* AlGa5N4Sb2 [P3m1, no. 156]: GGA-PBEsol theoretical band gap 0.00 eV
* calcium metavanadate [C2/m, no. 12]: HSE06 theoretical band gap 4.59 eV
* Pb7Ge4Si [P3m1], on the lattice of Sn7Ge4Si: r²SCAN theoretical band gap 0.00 eV
* Sn2SrSe3 [Immm, no. 71]: rMS-RPBEl theoretical band gap 0.70 eV
* SnAg4Ge [P1, no. 1]: GGA-PBEsol theoretical band gap 0.00 eV
* Pd2PtMg [P4/mmm, no. 123], +1% (001) biaxial strain: HSE06 theoretical band gap 0.00 eV
* GeSi5 [Imm2, no. 44]: PBE0-1/3 theoretical band gap 2.15 eV
* Ag2Si [Immm, no. 71]: LDA theoretical band gap 0.00 eV
* Al3BP4 [P6_3mc, no. 186]: SOGGA11-X theoretical band gap 3.46 eV
* CdZn5SSe5 [Cm], +2.4% shear strain between [001] and [010]: DD-r2SCANH theoretical band gap 2.80 eV
* TaLaSe4 [Cmc2_1, no. 36]: B3PW91 theoretical band gap 0.97 eV
* MoW4C5 [P-6m2, no. 187]: HSE06 theoretical band gap 0.00 eV